Simulation summary

According to r2SCAN, monoclinic SiGe₄C [Cm] has a density of states within about 0.4 eV of the Fermi level of 0.213 states/eV per atom.
According to r2SCAN, Ge substituting for Al in Nb2AlC MAX phase [P63/mmc] (1 in 8) has a density of states within about 0.4 eV of the Fermi level of 0.351 states/eV per atom.